DFT results

- YP (space group Fm-3m), (001) facet, 16.8 Å thick: rev-vdW-DF2 D(E) averaged from about 0.2 eV below to about 0.2 eV above EF 0.092 states/eV per atom
- CoAsP (space group P21): GGA-PBEsol (remark: doubtful: it includes the strain energy of another functional's geometry) formation enthalpy -0.5 eV per atom
- TaVC2 (space group R-3m), lead on the tantalum site, 1-in-7 replacement: LDA D(E) averaged from about 0.4 eV below to about 0.4 eV above EF 0.409 states/eV per atom
- FeBiI (space group Pmn21), (100) facet, 3.7 Å thick: GGA-PBE work function 4.2 eV
- MnCoB4 (space group Pmm2), ruthenium on the cobalt site, 1-in-4 replacement: GGA-PBEsol substitution energy E_sub -0.1 eV
- Lu4IrCuZn2 (space group R-3m), (10-10) facet, 6.9 Å thick: r²SCAN D(E) averaged from about 0.2 eV below to about 0.2 eV above EF 0.569 states/eV per atom
- tetragonal MgF2, indium on the magnesium site, 1-in-8 replacement: LDA (remark: doubtful) net spin magnetization integrated over the cell 0.000 Bohr magnetons, largest on-site spin moment 0.000 Bohr magnetons
- SrTa3C6 (space group R3m): PET-MAD-S 1.6 (machine-learned potential) c44 15.81 GPa, highest zone-center phonon frequency of the computed cell 1384 1/cm
- rocksalt KF, (001) facet, 16.3 Å thick: PBE+D3(BJ) calculated Eg^dir 5.175 eV [experimental value: bulk KF (Fm-3m): band gap 10.5 eV]
- ordered InAl0.75Ga0.25Se3 (space group R3), neutral indium monovacancy (site 3 of 4), relative to the pure elements, supercell of 40 atoms: LDA (remark: doubtful: it includes the strain energy of another functional's geometry) energy of formation 4.1 eV
- ordered In0.5Al0.25Ga0.25Te (space group P3m1): PBE+D3(BJ) formation enthalpy -0.3 eV per atom
- ordered HgSe0.5Te0.5 (space group P3m1), (11-20) facet, 8.8 Å thick: GGA-PBEsol VBM depth below vacuum 5.2 eV
- SnS (space group Pnma), (010) facet, 6.0 Å thick: GGA-PBEsol conduction band minimum below the vacuum level 4.3 eV [experimental value: SnS (Pnma): electron affinity 3.65 eV (single crystal, 300 K, XPS and IPES)]
- Hg3S2Te (space group C2), selenium on the sulfur site, 1-in-8 replacement: PBE+D3(BJ) substitution energy E_sub 0.1 eV
- ReSi (space group P213), (001) surface, 7.1 Å film: r2SCAN+rVV10 work function 4.7 eV
- MgSiTe3 (space group R3m): rVV10 a-axis length 3.985 Å, cell length c 31.07 Å
- ordered In0.5Ga0.5N (space group I-42d), (110) facet, 3.4 Å thick: GGA-PBE ⟨dNN⟩ 1.908 Å, film thickness measured between the outermost atomic centers 1.931 Å, shortest nearest-neighbor distance 1.858 Å
- TiNbRu2 (space group P4/mmm), (110) facet, 6.5 Å thick: r²SCAN (remark: doubtful) D(E) averaged from about 0.2 eV below to about 0.2 eV above EF 0.688 states/eV per atom
- ordered TiGe0.5Si1.5 (space group C2): PET-MAD-S 1.6 (machine-learned potential) atomic volume 14 Å3/atom
- SiO2 (space group C2221), (110) facet, 8.8 Å thick: HSE06@PBE calculated energy band gap 4.7 eV [experimental value: bulk SiO2 (phase not stated): band gap 9.0 eV (300 K)]
- rocksalt TiN (space group Fm-3m), molybdenum on the titanium site, 1-in-16 replacement: LDA D(E) averaged from about 0.4 eV below to about 0.4 eV above EF 0.397 states/eV per atom
- HfMoP2 (space group Imm2), (010) facet, 6.8 Å thick: GGA-PBEsol D(E) averaged from about 0.2 eV below to about 0.2 eV above EF 0.672 states/eV per atom
- CsKTe3 (space group Cmc21), (110) facet, 13.9 Å thick: PW91 (remark: doubtful: it includes the strain energy of another functional's geometry) surface energy γ 0.2 J/m^2
- In3Ga3Se4S2, 2D sheet: GGA-PBEsol (remark: doubtful) conduction band minimum below the vacuum level 4.2 eV